Calculated properties

crystal & space group & case & method & remark & result \\
\hline
trigonal KLaBaF₆ & P3 & - & EV93 & - & mean electronic relative permittivity 2.445; long-wavelength refractive index (mean over directions) 1.563; birefringence (extraordinary less ordinary index) 0.020 \\
CuNi2Co3 & P4/mmm & on the lattice of PtNi2Co3 & r²SCAN & without LO-TO splitting & highest zone-center phonon frequency 241 cm⁻¹ \\
Be2Zn3S4Se & I-4m2 & - & PBE0 & - & volume 18.1 Å³ per atom \\
tetragonal CoCuAl₂ & P4/mmm & with the lattice vectors of TiCuAl₂ & LDA+SOC & - & net magnetic moment 0.02 μB per atom \\